Simulation summary

We ran r2SCAN+SOC on double perovskite Ba2YMoO6 and found that its density of states within about 0.4 eV of the Fermi level is 0.389 states/eV per atom. We ran AM05 on a silicon-on-germanium substitution (Si_{Ge}) in La3GeSe2 (No. 12) (site fraction 1/5) and found that its density of states within about 0.4 eV of the Fermi level is 0.379 states/eV per atom. We ran DFT-LDA on HfTiNi4 (No. 216) and found that its density of states within about 0.4 eV of the Fermi level is 1.111 states/eV per atom. We ran HSE06+D3(BJ) on Au substituting for Nb in 2H-NbS2 (P63/mmc) (1 in 8) and found that its density of states within about 0.4 eV of the Fermi level is 0.287 states/eV per atom. We ran DFT-LDA on Zr substituting for Ti (next to 3 Se and 3 Te) in Ti2Pd3Te8Se2 (P3m1) (1 in 6) and found that its density of states within about 0.4 eV of the Fermi level is 0.594 states/eV per atom. We ran MS-PBEl on SrMg6In6 (No. 12) and found that its density of states within about 0.4 eV of the Fermi level is 0.383 states/eV per atom. We ran mBEEF on TaNiP (No. 62) and found that its density of states within about 0.4 eV of the Fermi level is 0.315 states/eV per atom. We ran vdW-DF2 on a copper-on-zinc substitution (Cu_{Zn}) (site 2 of 2) in Zr4NiZn3 (No. 123) (site fraction 1/12) and found that its density of states within about 0.4 eV of the Fermi level is 0.833 states/eV per atom.